DFT results

With r2SCAN, we obtain for VCr4Sb5 [P63/mmc] a maximum atomic magnetic moment μ_max of 3.26 μ_B, a magnetization of 0.00 T, a magnitude of the spin polarization at the Fermi level of 0.00 % and a lowest energy among non-FM spin configurations, referenced to FM of -99 meV per magnetic atom.
Calculations on Ca₂LaGaS₅ [P4/mmm, No. 123] with r2SCAN yield a mass density of 3.57 g/cm3, an energy relative to competing phases of 222 meV/atom and an E_coh per atom of 4.67 eV atom⁻¹.
Calculations on NbWS₄ [Pm, No. 6] with r2SCAN+rVV10 yield a mean Li half-cell voltage on discharge to 0.05 V of 1.48 V, a specific capacity for lithium down to 0.05 V of 529 mAh/g and a relative volume change upon reaction with lithium down to 0.05 V of 92 %.
With diffusion Monte Carlo on cohesion (with LDA's fixed nodes), we obtain for Mg₅Be₇As₈ [P2₁/m, No. 11] an atomisation energy per atom calculated with diffusion QMC of 3.15 eV atom⁻¹.
Calculations on ScInSe3 [R-3m] with r2SCAN+rVV10 yield a volume per atom of 27.0 Å^3/atom.
With r2SCAN+U, we obtain for TiGeO2 [Pmm2] a mass density of 4.44 g/cm3, an energy relative to competing phases of 209 meV/atom and a DOS at the Fermi level of 0.03 per eV per atom.
With r2SCAN, we obtain for CrFe₃B₃ [Pnma, No. 62] a formation energy from the elements of -0.26 eV atom⁻¹.
With r2SCAN, we obtain for Th3Mo2Os5 [R-3m] (remark: the magnetic order is undecided) a maximum atomic magnetic moment μ_max of 0.48 μ_B, a magnetization of 0.03 T, a magnitude of the spin polarization at the Fermi level of 1 % and a lowest energy among non-FM spin configurations, referenced to FM of 0.0 meV per magnetic atom.
With r2SCAN+U, we obtain for Ca3MnAsF5 [P63mc] a spin-spiral energy gain over the lowest collinear state of 12.2 meV per magnetic atom, a spin rotation per unit length along the spiral propagation direction of 598 ° per nm, a real-space periodicity of the spiral magnetic order of 6 Å and a spin-spiral turn angle between the closest neighbors that turn, measured from collinear alignment of 60 deg.
Calculations on BiNbSbSe₆ [P3m1, No. 156] with r2SCAN+rVV10 (remark: the magnetic order is undecided) yield a maximum atomic magnetic moment μ_max of 0.61 μ_B, a magnetization of 0.00 T, a magnitude of the spin polarization at the Fermi level of 0.00 % and a lowest energy among non-FM spin configurations, referenced to FM of 0.0 meV per magnetic atom.
With r2SCAN+rVV10, we obtain for NaSrCd2GeBi [P21/m] a bulk modulus B_0 of 41 GPa.
Calculations on KNa₂Sc₂TiSe₆ [P-3m1, No. 164] (double counting: fixed, bands: pbesol, kelvin: 600) with PBEsol+DMFT at 600 K with a fixed double counting, paramagnetic yield an E_g (DMFT, paramagnetic) of 0.0 eV, a ratio of the DMFT effective mass to the band mass of 2.06, a DMFT Sommerfeld coefficient C_el/T per formula unit of 29.5 mJ/(mol K²), a largest dynamically screened local magnetic moment along a single axis in the paramagnetic phase (DMFT) of 0.78 μ_B and a largest DMFT instantaneous local moment m_inst along the spin quantisation axis of 1.58 μ_B.
With r2SCAN, we obtain for CoNiAl₃ [P-4c2, No. 116] (remark: the magnetic order is undecided) a maximum atomic magnetic moment μ_max of 0.39 μ_B, a magnetization of 0.05 T, a magnitude of the spin polarization at the Fermi level of 24 % and a lowest energy among non-FM spin configurations, referenced to FM of 2.8 meV per magnetic atom.
Calculations on SrZnS₂ [P6₃mc, No. 186] with r2SCAN yield a volume per atom of 24.3 Å^3/atom.
With r2SCAN, we obtain for Y₅Sb₃O₁₄ [Pm, No. 6] a formation energy from the elements of -2.93 eV atom⁻¹.
Calculations on LaTaTcO₆ [P1, No. 1] with r2SCAN yield a net magnetic moment μ of 0.00 μB/atom.